| Compound | Symmetry | Method | Theoretical smallest direct gap [eV] |
|---|---|---|---|
| BaCaHf2O6 | P4/mmm | HSE06+D3(BJ) | 5.515 |